First-principles data

## BaGe₃S₉Sr₂ (#2)
r²SCAN+rVV10 results
elastic stiffness C45: 1.6 GPa
elastic stiffness C46: -0.1 GPa
elastic stiffness C56: 1.7 GPa